1. triclinic C$_{20}$H$_{22}$N$_{4}$O$_{6}$ [P$\bar{1}$, triclinic]: r2SCAN+rVV10 electron effective mass at 21° from [1$\bar{1}$0] 3.5 m0, electron effective mass at 13° from [110] 20 m0
2. monoclinic Zr$_{2}$Co$_{2}$Si [C2/c, monoclinic]: DFT (r2SCAN) zz component of the Zr electric-field-gradient tensor in its principal axis system 5.51 ×10²¹ V/m², EFG asymmetry parameter η at the Zr site 0.69, abs(C$_{Q}$) for Zr 23.5 MHz, highest ν$_{NQR}$(Zr) 6.54 MHz, zz component of the Co electric-field-gradient tensor in its principal axis system 2.60 ×10²¹ V/m², EFG asymmetry parameter η at the Co site 0.32